MACE-MPA-0 (machine-learned potential) predicts that AlGaO3 (R-3) has a ΔHf of -2.57 eV/atom. DFT (PBE) gives Sc5NiSb9 (P4/n) a ΔHf of -0.56 eV/atom. SCAN gives GaSi (F-43m) (remark: doubtful: it includes the strain energy of another functional's geometry) a ΔHf of 0.37 eV/atom. revPBE+D3(BJ) predicts that chalcopyrite CuGaS2 (relaxed from I-42d) has a ΔHf of -0.71 eV/atom. PBE+U predicts that O6SbV2Y (R3) has a ΔHf of -2.56 eV/atom. optB88-vdW gives MoNbSe3Te (P3m1) a ΔHf of -0.64 eV/atom. DFT (PBEsol) predicts that AsHV (Cmmm) (remark: not the ground state) has a ΔHf of -0.13 eV/atom. DFT (PBE) predicts that AlLaO3 (R3) (remark: doubtful: it includes the strain energy of another functional's geometry) has a ΔHf of -3.00 eV/atom. In the lab, La2Al2O6 (R-3c) shows a formation enthalpy of -3588 kJ/mol (298 K). MACE-MPA-0 (machine-learned potential) gives ScVSi2 (Pmma) a ΔHf of -0.44 eV/atom. DFT (PBE) predicts that Li4Sr (P63/mmc) has a ΔHf of 0.00 eV/atom. PET-OMat-S (machine-learned potential) gives CoCu (P-6m2) a ΔHf of 0.15 eV/atom. PET-OMat-S (machine-learned potential) predicts that As2Ga4PSb (P1) (P1-ordered, unlike-pair fraction 80%) has a ΔHf of -0.28 eV/atom. DFT (PBE) predicts that Dy2KRbS4 (C2/m) has a ΔHf of -1.83 eV/atom. MACE-MPA-0 (machine-learned potential) gives Br3CsCu (C2221) a ΔHf of -1.08 eV/atom. optB88-vdW predicts that BiCuO2 (P4mm) has a ΔHf of -0.91 eV/atom. SevenNet-l3i5 (machine-learned potential) gives Ge2ZrHfO6 (Pmm2) a ΔHf of -2.28 eV/atom.